Computed values

Calculations on ScPt$_{5}$Sb in P4/mmm, no. 123 (+2.4% axial strain in the [100] direction) with HSE06 yield a theoretical bandgap of 0.00 eV. With HSE06, we obtain for In$_{5}$N$_{2}$P$_{2}$Sb in I-4m2, no. 119 a theoretical bandgap of 0.00 eV. Calculations on C2H5O3Re in P21/c (at 4.5 GPa) with SCAN yield a theoretical bandgap of 3.76 eV. With r2SCAN+rVV10+SOC, we obtain for La$_{3}$Ni$_{2}$S$_{6}$ in I4/mmm, no. 139 (ε$_{biax}$ = -1.2% in the (001) plane) a theoretical bandgap of 0.00 eV. With GW (G0W0 from r2SCAN), we obtain for C2N2 in Pbca (+1% biaxial strain in the (001) plane) a theoretical bandgap of 9.11 eV. Calculations on MoPd$_{3}$ in R-3m, no. 166 with HSE06 yield a theoretical bandgap of 0.00 eV. Calculations on SiO2 in C2/m with SOGGA yield a theoretical bandgap of 5.73 eV. In the lab, SiO2 (phase not stated) shows a band gap of 9.0 eV (300 K). With DD-r2SCANH, we obtain for ZnN6 in C2 (-3% biaxial strain in the (001) plane) a theoretical bandgap of 6.57 eV. Calculations on Sr$_{2}$Rh$_{4}$CuSb$_{3}$ in P-4m2, no. 115 with PBEsol yield a theoretical bandgap of 0.00 eV. Calculations on W$_{3}$NbAl$_{2}$N$_{2}$ in P3m1, no. 156 (lattice parameters set to Ti$_{3}$NbAl$_{2}$N$_{2}$ values) with r2SCAN yield a theoretical bandgap of 0.00 eV. Calculations on β-UCdO$_{4}$ (+2.4% axial strain in the [001] direction) with BEEF-vdW yield a theoretical bandgap of 1.88 eV. Calculations on La$_{3}$Cu$_{2}$Zn$_{4}$ in C2/m, no. 12 with vdW-DF3-opt2 yield a theoretical bandgap of 0.00 eV.